First-principles data

DFT-r2SCAN run on K2BeH4 [Pnma] finished: calculated band-gap energy = 5.28 eV
r2SCAN+U run on Cu2TiO3 [C2/m] finished: atomic volume = 14.2 Å3/atom
the study of a defect (r2SCAN+rVV10, against HSE06's band edges, with one trapped carrier's self-interaction removed) run on Bi4Sb3Br21 [R-3], Pb_{Bi} center finished: formation energy of the defect with the Fermi level at mid-gap, under growth conditions that favour it = 0.34 eV
DFT-r2SCAN run on (21-1)-oriented HfNbO4 surface [P2_1/c] (remark: on (21−1), with the saddle 0.91 eV below the gas) finished: energy barrier for dissociating gaseous NH3 on the surface (r²SCAN) = 0.00 eV
a hydrogen-like model (on r2SCAN's band mass) run on RhSe2 [Pnma], H_{i} center (remark: a hydrogen-like estimate) finished: position of the defect's donor level below E_CBM = 0.03 eV, trap depth of the deepest defect level, relative to the nearest band edge = 0.03 eV
r2SCAN+U run on LiFeVO4 [Cmcm] finished: volumetric mass density = 3.83 g/cm^3, energy relative to competing phases = 12 meV atom⁻¹
DFT-HSE06 run on ZnSiN2 [P-4m2] finished: net magnetization = 0.00 μ_B/atom
DFT-r2SCAN run on Sr3Ga2Ge4O14 [P321] finished: net magnetization = 0.00 μ_B/atom
the study of doping limits (r2SCAN+rVV10, against HSE06's band edges) run on Na3AgSn2S6 [C2/m] finished: p-type doping limit above the VBM = 0.43 eV, n-type pinning energy below the CBM = 0.51 eV, larger of the n-type and p-type doping limits = 0.51 eV
DFT-r2SCAN run on (001)-oriented BaHf6N9 surface [P2/m] finished: surface formation energy = 1.06 J/m²
r2SCAN+rVV10 run on MgGe2TeSe2 [P-3m1] finished: shear modulus of elasticity = 41 GPa, Young modulus = 101 GPa
DFT-r2SCAN run on MoNi14Si [Pmmm] finished: atomic volume = 10.9 Å3/atom
DFT-r2SCAN run on Sc3Cu11 [Immm] finished: volumetric mass density = 6.99 g/cm^3, energy relative to competing phases = 76 meV atom⁻¹, cohesive energy of the solid = 4.05 eV atom⁻¹, electronic density of states at the Fermi level N(E_F) = 0.51 per eV per atom
r2SCAN+U+rVV10 run on BaNi3Co2O10 [C2/m] finished: fractional area of the dominant set of symmetry-equivalent faces on the Wulff polyhedron = 46 %, degree of flatness of the equilibrium particle shape = 2.14
DFT-r2SCAN run on NbRuSi2 [Pnma] finished: atomic volume = 14.3 Å3/atom
r2SCAN+rVV10 run on 3C-SiC [F-43m] finished: E_f = -0.32 eV atom⁻¹; vs experiment: formation enthalpy = -65.3 kJ/mol (cubic, beta, 298.15 K)